DFT results

When BeSiAs2 (space group Pna21) is calculated with HSE06 hybrid DFT, the net spin moment is 0.00 μB/atom.
We ran the study of a defect (r²SCAN+rVV10, against HSE06's band edges, with one trapped carrier's self-interaction removed) on S replacing Cl (S$_{\mathrm{Cl}}$) in monoclinic Ag$_{2}$HfI$_{2}$Cl$_{4}$ (space group P2/c) and found that its ΔE$_{f}$ of the defect at midgap under optimal growth conditions for its formation is -0.16 eV.